Formula & Symmetry & System & Theory & Remark & Result \\
\hline
BeCdSe2 & Cm & - & r²SCAN & - & softest optical mode frequency at q = 0 (negative if unstable) 39.67 cm-1; direction-averaged optical dielectric constant 6.150; zero-frequency electronic refractive index (directional average) 2.480 \\
Ti3In & I4/mmm & +2% uniaxial strain along [001] & LDA & without LO-TO splitting & top zone-centre optical mode 272 cm-1 \\
Nb2RuNi & P4/mmm & - & PBEsol & - & calculated band gap E_g 0.0 eV \\
TiFeCoGa & F-43m & - & TPSS & - & average DOS within approximately ±0.2 eV of the Fermi level 0.164 states/eV per atom; average Fermi velocity 2.110 10⁵ m/s \\
GaAlS2Se & Cm & -1.2% uniaxial strain along [010] & LDA & - & cell volume per atom 21 Å^3/atom \\
titanium monoselenide & P6_3/mmc & uniaxial strain ε = +1% along [0001] & PET-OMAD-S (machine-learned potential) & without LO-TO splitting & top zone-centre optical mode 279 cm-1 \\
Li2AcBSe4 & I-42m & - & PET-OMat-S+D3(BJ) (machine-learned potential) & - & c44 26.11 GPa; maximum zone-centre phonon frequency ω_max of the modelled cell 578.7 cm-1; polycrystalline Poisson's ratio ν (Hill average) 0.297; aggregate compressional wave velocity V_P 4.161 km/s; polycrystalline transverse sound velocity 2.238 km/s; Debye temperature from elastic constants 270.8 K \\
ordered BCl1.5I1.5 & P-6 & - & r²SCAN+D3(BJ) & doubtful & direction-averaged hole mass m_h (harmonic mean) 1.857 m_e \\
HfGa2Al & I4/mmm & - & PBEsol & - & orientation-averaged ρλ product 14.96 10⁻¹⁶ Ω m²; basal-plane resistivity scaling figure of merit (ρ_0λ) 14.96 10⁻¹⁶ Ω m²; ρ_0 × λ (∥ c) 14.96 10⁻¹⁶ Ω m²; polycrystalline Poisson's ratio ν (Hill average) 0.204; aggregate compressional wave velocity V_P 5.040 km/s; polycrystalline transverse sound velocity 3.074 km/s \\
ordered Sc0.2In0.8N & I-4m2 & - & MACE-MPA-0 (machine-learned potential) & - & bulk modulus B 110 GPa \\
HfZr2Au & P4/mmm & - & HSE06 & - & c13 93.87 GPa; c33 162.2 GPa; c44 72.81 GPa; polycrystalline Poisson's ratio ν (Hill average) 0.295; aggregate compressional wave velocity V_P 4.177 km/s; polycrystalline transverse sound velocity 2.252 km/s \\
Ti3InO & Cmmm & - & PBEsol+DMFT & - & calculated band gap E_g 0.0 eV \\